Computed values

Q: What does r2SCAN+rVV10 give for Sc8Co2Ru (No. 12)?
A: The modulus of elasticity in shear is 27 GPa and the Young's modulus is 74 GPa.

Q: What does r2SCAN+U give for CsCu3Co4Mn2O12 (No. 12)?
A: The modulus of elasticity in shear is 40 GPa and the Young's modulus is 104 GPa.

Task: estimate the r2SCAN+U result for TlCa5Co2(SeO3)8 (No. 13).
Answer: modulus of elasticity in shear 11 GPa and Young's modulus 32 GPa

Task: estimate the DFT-r2SCAN result for TaNbSb (No. 129).
Answer: modulus of elasticity in shear 52 GPa and Young's modulus 128 GPa

Q: What does DFT-r2SCAN give for Ca2AuSi3 (No. 69)?
A: The modulus of elasticity in shear is 55 GPa and the Young's modulus is 132 GPa.

Q: What does DFT-r2SCAN give for Zr6Ni7Sn6 (No. 21)?
A: The modulus of elasticity in shear is 73 GPa and the Young's modulus is 186 GPa.

Task: estimate the DFT-r2SCAN result for MnFeCo2Al4 (No. 166).
Answer: modulus of elasticity in shear 103 GPa and Young's modulus 252 GPa

Task: estimate the DFT-r2SCAN result for RbKCu2Te2 (Cm).
Answer: modulus of elasticity in shear 9 GPa and Young's modulus 24 GPa

Task: estimate the r2SCAN+rVV10 result for Rb4Hf5O12 (No. 147).
Answer: modulus of elasticity in shear 44 GPa and Young's modulus 113 GPa

Task: estimate the r2SCAN+rVV10 result for chalcopyrite ZnSiN2.
Answer: modulus of elasticity in shear 128 GPa and Young's modulus 323 GPa

Q: What does DFT-r2SCAN give for L21 Co2FeAl?
A: The modulus of elasticity in shear is 120 GPa and the Young's modulus is 302 GPa.

Q: What does r2SCAN+rVV10 give for BeWH4CO4 (No. 216)?
A: The modulus of elasticity in shear is 33 GPa and the Young's modulus is 88 GPa.